Computed values

[r2SCAN meta-GGA] Ba6Se3TeS2 (space group C2/m), -1% biaxial strain parallel to (001) (remark: without LO-TO splitting): highest zone-center phonon = 186 cm⁻¹
[r²SCAN+D3(BJ)-ATM] AgLiSn2Br6 (space group R3): lowest optical phonon at the zone centre (negative if imaginary) = 35.73 cm⁻¹, mean electronic relative permittivity = 4.550, long-wavelength refractive index (mean over directions) = 2.133, birefringence (extraordinary less ordinary index) = -0.035
[PET-MAD-S 1.6 (machine-learned potential)] K2NaZnF6 (space group I4/m) (remark: doubtful): elastic constant C44 = 19.35 GPa, Poisson's ratio (Hill average) = 0.288, longitudinal speed of sound in a polycrystal = 4.912 km/s, transverse speed of sound in a polycrystal = 2.679 km/s, elastic Debye temperature = 369.8 K
[GW (G0W0 from HSE06)] Mg2CdZnTe3Se (space group Pmm2): calculated band gap = 2.54 eV
[vdW-DF] MgAgAl4 (space group C2/m): density of states within about 0.2 eV of the Fermi level = 0.377 states/eV per atom
[GW (G0W0 from HSE06)] ordered Mg0.5Cd0.5Se (space group Cm), pressurized to 1 GPa: calculated smallest direct gap = 3.130 eV
[vdW-DF-C09] Sc3NiAl4 (space group Im-3m): density of states within about 0.4 eV of the Fermi level = 0.678 states/eV per atom
[optB88-vdW+U] AgCuGa2S2Te2 (space group C2): electron effective mass = 0.09 electron masses